Simulation summary

Within r2SCAN+D4, CdZn3SeTe3 [R3m] (remark: without LO-TO splitting) is found to have a maximum zone-center phonon frequency (no LO-TO splitting) of 221 cm⁻¹.

ordered Cs0.5Rb0.5In0.5Ga0.5O2 [I-4, no. 82] (under 9 GPa pressure) was studied in optB88-vdW, where its average volume per atom equals 16.7 Å³ per atom.

ordered In0.5Al0.5Sn [P4/mmm, no. 123] was studied in DFT-r2SCAN, where its basal-plane ρλ equals 6.768 10⁻¹⁶ Ω m² and its (ρλ)_c equals 11.03 10⁻¹⁶ Ω m².

Al2Co3Mo3 [R32, no. 155] was studied in DFT-HSE06, where its heat of formation equals 0.26 eV per atom.

Within DFT-HSE06, PdGaAl [F-43m] is found to have a bulk modulus B_0 of 115 GPa.

ordered Hf0.75Ti0.25O2 [I-42m, no. 121] was studied in GAM, where its average volume per atom equals 11.3 Å³ per atom.

AlInSc4N6 [C2/m, no. 12] was studied in DFT-r2SCAN, where its average volume per atom equals 11.1 Å³ per atom.

Within DFT-PBEsol, W2V2CN [I-4m2, no. 119] (constrained to the Ti2W2CN lattice) is found to have a (ρλ)_c of 11.77 10⁻¹⁶ Ω m².